When δ-gallium monoselenide (orbitals: Ga Se) is calculated with r2SCAN+rVV10, the calculated difference between the minimum direct gap and the fundamental band gap of the freestanding monolayer is 0.09 eV, the IP of the freestanding monolayer is 6.07 eV, the vacuum potential step across an isolated monolayer is 0.00 eV, the calculated bandgap difference ΔEg (isolated layer minus bulk crystal) is 1.11 eV and the total magnetic moment per area of an isolated single layer is 0 μB per nm². We ran r2SCAN+rVV10 on titanium trisulphide (P21/m) and found that its calculated difference between the minimum direct gap and the fundamental band gap of the freestanding monolayer is 0.00 eV, its IP of the freestanding monolayer is 5.59 eV, its vacuum potential step across an isolated monolayer is 0.00 eV, its calculated bandgap difference ΔEg (isolated layer minus bulk crystal) is 0.03 eV and its total magnetic moment per area of an isolated single layer is 0 μB per nm².